compound  space group  theory  remark  formation energy [eV per atom]  lab value
Co3AlSi5  C2/c  r2SCAN+rVV10  doubtful: it includes the strain energy of another functional's geometry  -0.40  -
Sc3IrRhSn  I4/mmm  r2SCAN  -  -0.95  -
CrN (chromium nitride)  I4/m  SevenNet-l3i5 (machine-learned potential)  -  -0.47  CrN (Fm-3m): formation enthalpy -117.2 kJ/mol (298 K)
CuRuBr6  C2/m  mBEEF  doubtful: it includes the strain energy of another functional's geometry  -0.39  -
NbMoCr3C2  Cm  r2SCAN  -  -0.06  -
Mg4YCu2  R-3m  SevenNet-0 (machine-learned potential)  doubtful: it relaxed to a cell whose proportions differ from the given one's by over 8%  -0.10  -
Ba4SrMg3Si4  Pm  optB88-vdW  doubtful: it includes the strain energy of another functional's geometry  -0.49  -
Pb3Sn2Se2Te3  R3m  rSCAN  doubtful: it includes the strain energy of another functional's geometry  -0.47  -